r²SCAN+rVV10 run on BPSG dielectric containing three boron and two phosphorus atoms per 14 silicon atoms (represented by Si₂₈B₆P₄O₇₅), reaction P-O + H2O → P-OH + H-O of one molecule with one P-O bond, at one 1.58 Å bond picked for a low product, with the attacked P bonded to 4 O, and the leaving O to 1 P and 1 Si at an angle of 122° to the bond, at the transition state (remark: the glass is a bond-switching model; other bonds change too) finished: Bader charge of the attacked P = 3.71 e, Bader charge of the leaving O = -1.48 e, Bader charge of the molecule's O = -1.35 e, Bader charge of the transferred H = 0.66 e